Within DFT (r2SCAN), TiFe$_2$Cr intermetallic (P4/mmm, No. 123) (remark: doubtful) is found to have an E$_{form}$ of 0.10 eV atom⁻¹. Within RPA@r2SCAN, Ti$_3$Mn intermetallic (Immm, No. 71) is found to have an E$_{form}$ of -0.12 eV atom⁻¹. Within DFT (r2SCAN), lithium hafnium platinum oxide (Li$_4$HfPtO$_6$) (C2, No. 5) is found to have an E$_{form}$ of -2.23 eV atom⁻¹. strontium magnesium oxide (SrMgO$_2$) (P4/nmm, No. 129) was studied in DFT-LDA, where its E$_{form}$ equals -3.08 eV atom⁻¹. Within SOGGA, Ta2Zr2CN (P3m1) is found to have an E$_{form}$ of -0.91 eV atom⁻¹. Within hybrid DFT (HSE06), MoPt2S6 (C2/m) (remark: doubtful: it includes the strain energy of another functional's geometry) is found to have an E$_{form}$ of -0.43 eV atom⁻¹. Within DFT (PBEsol), silver copper germanide (Ag$_2$Cu$_3$Ge) (R$\bar{3}$m, No. 166) is found to have an E$_{form}$ of 0.00 eV atom⁻¹. Within PET-OMat-S (machine-learned potential), CaSi3Ge (Fmm2) is found to have an E$_{form}$ of -0.05 eV atom⁻¹. Within PET-OMAD-S (machine-learned potential), Al$_4$Ga$_2$N$_3$As$_3$ (Pmm2, No. 25) is found to have an E$_{form}$ of -0.55 eV atom⁻¹. rubidium calcium tantalum oxide (RbCa$_2$TaO$_5$) (Immm, No. 71) was studied in optB88-vdW, where its E$_{form}$ equals -3.28 eV atom⁻¹. Within DFT-LDA, Mn$_2$RuAl$_3$ intermetallic (P4/mmm, No. 123) (remark: doubtful: it includes the strain energy of another functional's geometry) is found to have an E$_{form}$ of -0.32 eV atom⁻¹. lithium yttrium sulfide (LiYS$_2$) (I4$_1$/amd, No. 141) was studied in DFT (PBEsol), where its E$_{form}$ equals -1.91 eV atom⁻¹. scandium indium nitride (Sc$_4$In$_2$N) (I4/mmm, No. 139) was studied in DFT (r2SCAN), where its E$_{form}$ equals -0.95 eV atom⁻¹. ordered Ga$_{0.75}$Al$_{0.25}$Sb$_{0.75}$As$_{0.25}$ (Pm, No. 6) was studied in DFT (r2SCAN), where its E$_{form}$ equals -0.28 eV atom⁻¹. Within DFT (r2SCAN), lithium calcium antimonide (LiCaSb) (P4/nmm, No. 129) is found to have an E$_{form}$ of -1.09 eV atom⁻¹. Within DFT (PBEsol), ordered Na$_{0.5}$Li$_{1.5}$O (P$\bar{4}$m2, No. 115) is found to have an E$_{form}$ of -1.63 eV atom⁻¹.